{"formula": "melt-quenched amorphous InGaZnO₄ (quench rate 270 K/ps)", "case": "In atom (with a share of the trapped electrons; neighbours O at 2.08, 2.11 and 2.21 Å; nearest metal Ga at 2.74 Å; 1.24 Å from the defect) at an O vacancy (charge 0; the missing O was bonded to 1 In, 2 Ga and 1 Zn; nearest metals In at 1.2 Å, Ga at 1.7 Å, Ga at 2.3 Å, Zn at 2.6 Å and In at 3.6 Å)", "xc": "r2SCAN ΔSCF", "remark": "not checked against measurements; a learned potential made the glass", "core-level In 3d binding-energy shift (relative to its element's mean in the defect-free film) [eV]": -0.18}
{"formula": "amorphous indium-gallium oxide (3:1 In:Ga)", "case": "metal with a share of the trapped electrons at interstitial H (charge -1; with two electrons trapped on metals)", "xc": "LAK ΔSCF on r2SCAN geometries", "remark": "not checked against measurements; a learned potential made the glass; without the cell's charged background, about 0.2 eV higher per unit of positive charge; most sites may ionize in a larger cell; some sites aren't minima in HSE06; some sites include a lasting rearrangement of the glass; most sites are probably less stable than at charge +1", "core-level In 3d binding-energy shift (relative to its element's mean in the defect-free film, mean over 25 sites where that is In) [eV]": -0.51, "core-level In 3d binding-energy shift (relative to its element's mean in the defect-free film, lowest of 25 sites where that is In) [eV]": -1.01, "core-level In 3d binding-energy shift (relative to its element's mean in the defect-free film, highest of 25 sites where that is In) [eV]": -0.08, "core-level In 3d binding-energy shift (relative to its element's mean in the defect-free film, mean over the 5 sites where it's bonded to 3 O) [eV]": -0.50, "core-level In 3d binding-energy shift (relative to its element's mean in the defect-free film, mean over the 13 sites where it's bonded to 4 O) [eV]": -0.45, "core-level In 3d binding-energy shift (relative to its element's mean in the defect-free film, mean over the 7 sites where it's bonded to 5 O) [eV]": -0.63}
{"formula": "amorphous In-Ga-Zn oxide (In:Ga:Zn = 4:1:1)", "case": "In atom (neighbours O at 2.05, 2.15, 2.17 and 2.30 Å; H at 1.86 Å; nearest metal Zn at 3.42 Å; 1.86 Å from the defect) at an O vacancy holding one H (charge +1; as H on metal; the missing O was bonded to 2 In and 1 Ga; nearest metals In at 2.0 Å, In at 2.2 Å, Ga at 2.9 Å, In at 3.3 Å and In at 3.9 Å)", "xc": "HSE06 ΔSCF on r2SCAN geometries", "remark": "not checked against measurements; a learned potential made the glass; includes a lasting rearrangement of the glass; without the cell's charged background, about 0.2 eV higher per unit of positive charge", "core-level In 3d binding-energy shift (relative to its element's mean in the defect-free film) [eV]": -0.04}
{"formula": "a-InGaZnO (In:Ga:Zn = 1:1:4)", "case": "In atom (neighbours O at 2.09, 2.12, 2.17, 2.19, 2.35 and 2.46 Å; nearest metal Zn at 2.97 Å; 3.96 Å from the defect) at interstitial H (charge +1; as a hydroxyl; nearest metals Zn at 2.4 Å, Ga at 2.5 Å, Zn at 2.7 Å, Zn at 2.7 Å and Zn at 2.7 Å)", "xc": "HSE06 ΔSCF on r2SCAN geometries", "remark": "not checked against measurements; a learned potential made the glass; includes a lasting rearrangement of the glass; without the cell's charged background, about 0.2 eV higher per unit of positive charge", "core-level In 3d binding-energy shift (relative to its element's mean in the defect-free film) [eV]": 0.16}
{"formula": "bixbyite indium oxide", "case": "H-vacancy pair (Hᵢ–V_In), charge -2, on the In site with 6 O at 2.13 to 2.23 Å, atom: In with 6 O at 2.08 to 2.26 Å, 3.3 Å from the defect", "xc": "r2SCAN ΔSCF", "remark": "such values missed their lab check, which had only other elements", "core-level In 3d binding-energy shift (relative to the same site in the perfect crystal) [eV]": -1.00, "core-level In 3d binding-energy shift (relative to the mean over In's sites in the perfect crystal) [eV]": -1.04, "initial-state part of the In 3d shift (relative to the same site in the perfect crystal) [eV]": -1.01, "final-state (screening) part of the In 3d shift (relative to the same site in the perfect crystal) [eV]": 0.01}
{"formula": "a-InGaZnO (In:Ga:Zn = 1:1:2)", "case": "In atom (with a share of the trapped electrons; neighbours O at 2.12, 2.35 and 2.44 Å; nearest metal Zn at 2.85 Å; 2.89 Å from the defect) at interstitial H (charge -1; as a hydroxyl; nearest metals Zn at 2.3 Å, Zn at 2.5 Å, Zn at 2.6 Å, In at 2.9 Å and Zn at 2.9 Å)", "xc": "LAK ΔSCF on r2SCAN geometries", "remark": "not checked against measurements; a learned potential made the glass; it may ionize in a larger cell; metals trap two of the electrons, and in HSE06 such forms are almost never as stable as charge +1; includes a lasting rearrangement of the glass; without the cell's charged background, about 0.2 eV higher per unit of positive charge", "core-level In 3d binding-energy shift (relative to its element's mean in the defect-free film) [eV]": -0.60}
{"formula": "a-InGaZnO (In:Ga:Zn = 2:1:1)", "case": "In atom (neighbours O at 2.02, 2.02, 2.13, 2.15 and 2.17 Å; nearest metal Zn at 3.08 Å; 2.52 Å from the defect) at interstitial H (charge +1; as a hydroxyl; nearest metals In at 2.4 Å, In at 2.5 Å, Ga at 2.6 Å, In at 2.8 Å and In at 3.0 Å)", "xc": "r2SCAN ΔSCF", "remark": "not checked against measurements; a learned potential made the glass; without the cell's charged background, about 0.2 eV higher per unit of positive charge", "core-level In 3d binding-energy shift (relative to its element's mean in the defect-free film) [eV]": -0.13}
{"formula": "a-InGaZnO (In:Ga:Zn = 3:2:1)", "case": "metal atom (of those within 4 Å) whose 1s level changes most at an O vacancy (charge +2)", "xc": "HSE06 ΔSCF on r2SCAN geometries", "remark": "not checked against measurements; a learned potential made the glass; without the cell's charged background, about 0.2 eV higher per unit of positive charge", "core-level In 3d binding-energy shift (relative to its element's mean in the defect-free film, mean over 4 sites where that is In) [eV]": 0.42, "core-level In 3d binding-energy shift (relative to its element's mean in the defect-free film, lowest of 4 sites where that is In) [eV]": 0.17, "core-level In 3d binding-energy shift (relative to its element's mean in the defect-free film, highest of 4 sites where that is In) [eV]": 0.74}
{"formula": "a-InGaZnO (In:Ga:Zn = 1:3:6)", "case": "In atom (with a share of the trapped electrons; neighbours O at 2.09, 2.29, 2.37 and 2.52 Å; nearest metal Zn at 2.97 Å; 1.81 Å from the defect) at an O vacancy (charge 0; the missing O was bonded to 2 In, 1 Ga and 1 Zn; nearest metals Zn at 1.8 Å, In at 1.8 Å, Ga at 2.3 Å, In at 2.6 Å and Zn at 3.3 Å)", "xc": "LAK ΔSCF on r2SCAN geometries", "remark": "not checked against measurements; a learned potential made the glass; it may ionize in a larger cell", "core-level In 3d binding-energy shift (relative to its element's mean in the defect-free film) [eV]": -0.72}
{"formula": "amorphous In-Ga-Zn oxide (In:Ga:Zn = 3:1:2)", "case": "In atom (neighbours O at 2.03, 2.08, 2.10, 2.16 and 2.49 Å; nearest metal Zn at 3.25 Å), defect-free, quenched sample 3", "xc": "LAK ΔSCF on r2SCAN geometries", "remark": "not checked against measurements; a learned potential made the glass", "core-level In 3d binding-energy shift (relative to its element's mean in the defect-free film) [eV]": -0.17}
{"formula": "amorphous indium-zinc oxide (1:2 In:Zn)", "case": "In atom (with a share of the trapped electrons; neighbours O at 2.07, 2.18 and 2.22 Å; nearest metal In at 2.84 Å; 1.69 Å from the defect) at an O vacancy (charge 0; the missing O was bonded to 4 In; nearest metals In at 1.7 Å, In at 1.8 Å, In at 2.5 Å, Zn at 2.9 Å and In at 2.9 Å)", "xc": "HSE06 ΔSCF on r2SCAN geometries", "remark": "not checked against measurements; a learned potential made the glass; includes a lasting rearrangement of the glass", "core-level In 3d binding-energy shift (relative to its element's mean in the defect-free film) [eV]": -0.16}
{"formula": "amorphous In-Ga-Zn oxide (In:Ga:Zn = 10:1:1)", "case": "In atom (neighbours O at 2.08, 2.19, 2.23, 2.27 and 2.34 Å; H at 1.84 Å; nearest metal In at 3.25 Å; 1.84 Å from the defect) at interstitial H (charge -1; as H on metal; nearest metals In at 1.8 Å, In at 2.1 Å, In at 2.8 Å, In at 2.8 Å and In at 2.8 Å)", "xc": "HSE06 ΔSCF on r2SCAN geometries", "remark": "not checked against measurements; a learned potential made the glass; usually not the lowest form at this charge; without the cell's charged background, about 0.2 eV higher per unit of positive charge", "core-level In 3d binding-energy shift (relative to its element's mean in the defect-free film) [eV]": -0.03}
{"formula": "amorphous indium-zinc oxide (1:1 In:Zn)", "case": "In atom (neighbours O at 2.07, 2.08, 2.12, 2.18 and 2.30 Å; nearest metal Zn at 3.04 Å), no defects, quench #4", "xc": "LAK ΔSCF on r2SCAN geometries", "remark": "not checked against measurements; a learned potential made the glass", "core-level In 3d binding-energy shift (relative to its element's mean in the defect-free film) [eV]": 0.05}
{"formula": "amorphous indium-zinc oxide (1:5 In:Zn)", "case": "In atom (neighbours O at 2.11, 2.17, 2.23 and 2.30 Å; H at 1.74 Å; nearest metal Zn at 3.05 Å; 1.74 Å from the defect) at an O vacancy holding two H (charge 0; as two H on metals; the missing O was bonded to 3 In; nearest metals In at 2.0 Å, In at 2.3 Å, In at 2.8 Å, Zn at 3.5 Å and Zn at 3.6 Å)", "xc": "HSE06 ΔSCF on r2SCAN geometries", "remark": "not checked against measurements; a learned potential made the glass", "core-level In 3d binding-energy shift (relative to its element's mean in the defect-free film) [eV]": 0.17}
{"formula": "amorphous indium-zinc oxide (1:3 In:Zn)", "case": "In atom (with a share of the trapped electrons; neighbours O at 2.16, 2.20, 2.27, 2.36 and 2.44 Å; nearest metal Zn at 3.07 Å; 1.9 Å from the defect) at an O vacancy (charge 0; the missing O was bonded to 2 In and 1 Zn; nearest metals Zn at 1.6 Å, In at 1.9 Å, In at 2.3 Å, Zn at 2.7 Å and Zn at 3.1 Å)", "xc": "LAK ΔSCF on r2SCAN geometries", "remark": "not checked against measurements; a learned potential made the glass; it may ionize in a larger cell", "core-level In 3d binding-energy shift (relative to its element's mean in the defect-free film) [eV]": -0.44}
{"formula": "a-InGaZnO (In:Ga:Zn = 1:4:1)", "case": "In atom (with a share of the trapped electrons; neighbours O at 2.18, 2.19, 2.23 and 2.34 Å; nearest metal Ga at 2.60 Å; 2.74 Å from the defect) at interstitial H (charge -1; as a hydroxyl; nearest metals Ga at 2.4 Å, Ga at 2.4 Å, Ga at 2.5 Å, In at 2.7 Å and In at 2.9 Å)", "xc": "LAK ΔSCF on r2SCAN geometries", "remark": "not checked against measurements; a learned potential made the glass; metals trap two of the electrons, and in HSE06 such forms are almost never as stable as charge +1; includes a lasting rearrangement of the glass; without the cell's charged background, about 0.2 eV higher per unit of positive charge", "core-level In 3d binding-energy shift (relative to its element's mean in the defect-free film) [eV]": -0.02}
{"formula": "amorphous In-Ga oxide (In:Ga = 1:2)", "case": "In atom (with a share of the trapped electrons; neighbours O at 2.12, 2.17, 2.26 and 2.37 Å; nearest metal In at 2.77 Å; 2.68 Å from the defect) at interstitial H (charge -1; as a hydroxyl; nearest metals Ga at 2.3 Å, Ga at 2.5 Å, In at 2.7 Å, Ga at 2.9 Å and In at 3.1 Å)", "xc": "HSE06 ΔSCF on r2SCAN geometries", "remark": "not checked against measurements; a learned potential made the glass; metals trap two of the electrons, and in HSE06 such forms are almost never as stable as charge +1; without the cell's charged background, about 0.2 eV higher per unit of positive charge", "core-level In 3d binding-energy shift (relative to its element's mean in the defect-free film) [eV]": -0.11}
{"formula": "a-InGaZnO (In:Ga:Zn = 1:3:2)", "case": "In atom (neighbours O at 2.07, 2.09, 2.14, 2.24 and 2.29 Å; nearest metal Zn at 3.02 Å), no defects, quench #5", "xc": "HSE06 ΔSCF on r2SCAN geometries", "remark": "not checked against measurements; a learned potential made the glass", "core-level In 3d binding-energy shift (relative to its element's mean in the defect-free film) [eV]": -0.25}
{"formula": "Al2O3 on In-terminated InAs(001)", "case": "In atom (bonded to 3 O at 2.14 to 2.25 Å and 2 As at 2.66 to 2.91 Å; at the interface) in a stack", "xc": "r2SCAN ΔSCF on HSE06 geometries", "remark": "atoms' shifts narrowly missed their lab check; one small model of the interface", "core-level In 3d binding-energy shift (relative to the mean line inside the InAs) [eV]": 0.39}
{"formula": "amorphous In-Ga-Zn oxide (In:Ga:Zn = 5:1:6)", "case": "In atom (neighbours O at 2.03, 2.07, 2.09 and 2.10 Å; nearest metal Zn at 3.23 Å; 2.64 Å from the defect) at interstitial H (charge +1; as a hydroxyl; nearest metals Zn at 2.5 Å, Zn at 2.6 Å, In at 2.6 Å, In at 2.6 Å and In at 2.8 Å)", "xc": "r2SCAN ΔSCF", "remark": "not checked against measurements; a learned potential made the glass; without the cell's charged background, about 0.2 eV higher per unit of positive charge", "core-level In 3d binding-energy shift (relative to its element's mean in the defect-free film) [eV]": 0.80}
{"formula": "amorphous indium-zinc oxide (5:1 In:Zn)", "case": "In atom (neighbours O at 2.09, 2.13, 2.18, 2.18 and 2.18 Å; H at 1.87 Å; nearest metal In at 3.13 Å; 1.87 Å from the defect) at an O vacancy holding one H (charge -1; as H on metal; the missing O was bonded to 3 In; nearest metals In at 1.9 Å, In at 2.0 Å, In at 2.4 Å, In at 2.7 Å and Zn at 4.0 Å)", "xc": "HSE06 ΔSCF on r2SCAN geometries", "remark": "not checked against measurements; a learned potential made the glass; the structure isn't a minimum in HSE06; it may ionize in a larger cell; metals trap two of the electrons, and in HSE06 such forms are almost never as stable as charge +1; without the cell's charged background, about 0.2 eV higher per unit of positive charge", "core-level In 3d binding-energy shift (relative to its element's mean in the defect-free film) [eV]": -0.66}
{"formula": "diamond cubic silicon", "sg": "No. 227", "case": "C-In pair (Cᵢ–In_Si), charge -1, atom: In with 5 Si at 2.54 to 3.06 Å, part of the defect", "xc": "PBEsol ΔSCF on r2SCAN geometries", "remark": "such values missed their lab check, which had only other elements; one k-point can split like atoms by about 0.3 eV", "core-level In 3d binding-energy shift (relative to In on Si's site at charge -1) [eV]": 0.41}
{"formula": "amorphous Al2O3 on bixbyite In2O3(001)", "case": "In atom (bonded to 5 O at 2.06 to 2.38 Å; 2.5 Å from the defect's centre; 0.9 Å into the bixbyite In2O3 from the interface) at an O vacancy (charge +2; 1.2 Å into the amorphous Al2O3 from the interface) in a stack", "xc": "HSE06 ΔSCF", "remark": "atoms' shifts narrowly missed their lab check; one small model of the interface", "core-level In 3d binding-energy shift (relative to the same atom without the defect) [eV]": 1.07}
{"formula": "a-InGaZnO (In:Ga:Zn = 4:2:3)", "case": "In atom (neighbours O at 2.12, 2.22, 2.23, 2.24 and 2.60 Å; H at 1.87 Å; nearest metal Zn at 3.36 Å; 1.87 Å from the defect) at interstitial H (charge -1; as H on metal; nearest metals In at 1.9 Å, In at 1.9 Å, Zn at 3.5 Å, Zn at 3.5 Å and In at 3.6 Å)", "xc": "HSE06 ΔSCF on r2SCAN geometries", "remark": "not checked against measurements; a learned potential made the glass; usually not the lowest form at this charge; includes a lasting rearrangement of the glass; without the cell's charged background, about 0.2 eV higher per unit of positive charge", "core-level In 3d binding-energy shift (relative to its element's mean in the defect-free film) [eV]": 0.26}